{"compound": "Hf2N2Se", "space_group": "P63/mmc", "method": "r2SCAN+D3(BJ)", "formation energy [eV per atom]": -1.94}
{"compound": "SnPt2S2Se4", "space_group": "C2", "method": "optB88-vdW", "formation energy [eV per atom]": -0.42}
{"compound": "YScW10", "space_group": "C2/m", "method": "GAM", "formation energy [eV per atom]": 0.34}
{"compound": "NbPtS2Se2", "space_group": "P-3m1", "method": "r2SCAN+D3(BJ)", "formation energy [eV per atom]": -0.80}
{"compound": "AsFLaPt", "space_group": "P4/nmm", "method": "r²SCAN", "formation energy [eV per atom]": -2.15}
{"compound": "Hf3MgO4", "space_group": "Pm-3m", "method": "SCAN", "formation energy [eV per atom]": -2.24}
{"compound": "Au3Mg5", "space_group": "Cmmm", "method": "PET-OMat-S (machine-learned potential)", "formation energy [eV per atom]": -0.51}
{"compound": "MgAg6Al", "space_group": "P4/mmm", "method": "HSE", "remark": "doubtful: it includes the strain energy of another functional's geometry", "formation energy [eV per atom]": -0.09}